Simulation summary

tetragonal LaY$_{2}$ZrO (P4/mmm, tetragonal) | r2SCAN | hyperbolic window width: 0.00 eV | average imaginary part of the interband relative permittivity (800–2500 nm): 38
KCaAsO4·8H2O (Amm2) | r²SCAN+rVV10 | formation energy per atom: -1.37 eV per atom